DFT results

GaInO4Zn (No. 10), Mn_Ga, Ga and Zn ordered in rows, charge +1, spin 3/2, about Cs symmetry, nucleus: Zn with 4 O at 1.96 to 2.04 Å, 3.36 Å from the atom with the most spin, mean of 2 alike
functional: r²SCAN on HSE06 geometries
remark: the isotropic part lacks core polarization
isotropic hyperfine coupling constant of ⁶⁷Zn: 3.58 MHz
Zn-67 anisotropic HFCC A_dip (A∥ = A_iso + 2A_dip): 0.28 MHz

OZn, substitutional vanadium on the Zn site, charge +2, spin 1/2, about Cs symmetry, nucleus: Zn with 4 O at 1.93 to 2.09 Å, 3.31 Å from the atom with the most spin, mean of 2 alike
functional: HSE06
remark: the isotropic part lacks core polarization
isotropic hyperfine coupling constant of ⁶⁷Zn: 4.55 MHz
Zn-67 anisotropic HFCC A_dip (A∥ = A_iso + 2A_dip): 0.35 MHz